compound	symmetry	functional	bulk modulus under hydrostatic pressure [GPa]
monoclinic lanthanum tantalate (LaTaO4)	P21/c, No. 14	r2SCAN, under hydrostatic pressure	135